{"formula": "Cr2AlTl2Se6", "sg": "C2/m", "xc": "HSE", "calculated band gap [eV]": 0.00}
{"formula": "GeN2I2", "sg": "C2/m", "xc": "r2SCAN+rVV10 shifted to the HSE06 gap", "RI (long-wavelength limit)": 2.36, "high-frequency dielectric constant": 5.58, "refractive index at 589 nm": 2.58, "optical birefringence (λ → ∞)": 0.193, "Δn(589 nm)": 0.282, "Abbe number": 7.7}
{"formula": "HgCuAgGeS4", "sg": "I-4", "xc": "r²SCAN", "4d orbital population per Ag atom (occupied states)": 9.8, "VBM-referenced center of mass of the occupied Ag 4d partial DOS [eV]": -3.44, "3d orbital population per Cu atom (occupied states)": 9.7, "VBM-referenced center of mass of the occupied Cu 3d partial DOS [eV]": -1.68, "5d orbital population per Hg atom (occupied states)": 10, "VBM-referenced center of mass of the occupied Hg 5d partial DOS [eV]": -7.12}
{"formula": "RuAs3O9", "sg": "P-1", "xc": "r²SCAN", "shear modulus [GPa]": 21.6, "modulus of elasticity [GPa]": 48.2, "Poisson's ratio (μ)": 0.11, "mass density [g/cm³]": 3.79, "bulk modulus [GPa]": 17.0, "elastic anisotropy index Aᵁ": 2.4}